Relaxed structures from a DFT study of Si on Sb's site in Al8SbAs7 (F-43m)

They can include metastable forms and reference structures, such as a clean host or a free molecule. Learned potentials proposed many of the starting structures, and made any amorphous part.

A periodic cell (Al32As28Sb3Si, charge -1), relaxed in DD-RSH-CAM:
64
Lattice="0 11.485 0 -11.485 0 0 0 0 11.485" pbc="T T T"
As -8.641 2.847 0.007
As -2.849 8.639 -0.001
Al -10.11 1.38 1.387
Al -4.304 1.432 1.432
Al -1.435 4.298 1.431
Al -10.055 7.186 1.432
Al -7.191 10.053 1.431
Al -1.38 10.109 1.374
Al -7.255 4.236 1.487
Al -4.236 7.253 1.485
As -8.637 0.005 2.849
As -2.849 0 2.844
As -0.001 2.851 2.849
As -0.005 8.639 2.844
As -5.741 2.872 2.869
As -8.618 5.748 2.87
As -2.873 5.739 2.866
As -5.75 8.617 2.867
Al -7.255 1.489 4.236
Al -10.001 4.234 4.236
Al -1.491 7.253 4.23
Al -4.236 10 4.23
Al -1.437 1.432 4.299
Al -4.314 4.311 4.308
Al -7.178 7.176 4.309
Al -10.056 10.052 4.296
Sb -5.745 0 5.741
As -0.002 -0.001 5.74
As -8.621 2.868 5.749
As -2.875 2.872 5.735
As -5.746 5.742 5.742
Sb -0.005 5.744 5.74
As -8.619 8.614 5.735
As -2.872 8.617 5.744
Al -10.061 1.428 7.192
Al -4.241 1.49 7.25
Al -1.493 4.234 7.25
Al -7.181 4.308 7.175
Al -10 7.247 7.25
Al -4.314 7.176 7.173
Al -7.255 9.996 7.249
Al -1.436 10.053 7.186
As -2.855 0.004 8.632
As -0.012 2.848 8.636
As -5.755 2.868 8.616
As -8.621 5.734 8.616
As -2.875 5.748 8.613
As -5.741 8.615 8.613
As 0 8.635 8.632
As -8.641 11.476 8.636
Al -4.241 4.233 9.994
Al -7.255 7.248 9.994
Al -7.197 1.428 10.055
Al -1.394 1.381 10.103
Al -10.061 4.293 10.056
Al -1.437 7.186 10.05
Al -10.11 10.096 10.104
Al -4.303 10.051 10.052
Si -11.483 0.008 11.476
As -5.746 0 11.483
As -2.854 2.852 11.481
Sb -5.744 5.744 11.483
As -0.004 5.745 11.484
As -8.637 8.636 11.479
